Simulation summary

According to Boltzmann equation in r2SCAN+rVV10, AgCuHgSiS4 (I-4) has a proportion of κ_lat due to interband phonon tunnelling at 300 K (r2SCAN with vdW interactions) of 20.5 %, a ratio of largest to smallest principal lattice thermal conductivity at 300 K from the phonon Boltzmann equation at the r²SCAN level of 1.83, a lattice thermal conductivity along the least conductive direction at 300 K (BTE, r2SCAN) of 0.44 W/(m K), a mean fractional phonon linewidth ⟨Γ/ω⟩ at T = 300 K from vdW-corrected r²SCAN of 4.9 % and a directionally averaged lattice thermal conductivity κL at 300 K from the r2SCAN phonon BTE of 0.68 W/(m K).